Calculated properties

Compound, Symmetry, System, Functional, Remark, Result
GaBP2O8, P-4, 2 + 2 superlattice, GGA-PBEsol, -, V/N 12.4 Å³ per atom
bismuth sulfide, -, "two-dimensional crystal, two layers, turned 180°, S over S", PBE+D3(BJ), -, interlayer binding energy of the bilayer 0.194 J m⁻²
Hf₂SiGeO₈, I4̄, -, HSE06@PBE, -, calculated bandgap energy 6.57 eV
Si₃GeSn₂, Cm, -, MACE-MPA-0 (machine-learned potential), -, θ_D^el 276.0 K
platinum diselenide, -, "two-dimensional crystal, two layers, parallel, Se over Se", LDA, -, ionization potential (IP) 5.55 eV
vanadium disulfide, -, "two-dimensional crystal, two layers, turned 180°, S over a hollow", LDA, doubtful, WF 6.30 eV
BaSrPt₂AsP, P3̄m1, 2 + 2 superlattice, PET-OMat-S (machine-learned potential), -, V/N 24.5 Å³ per atom
GeCAs₂O, Cc, -, HSE06@PBE, -, calculated bandgap energy 1.19 eV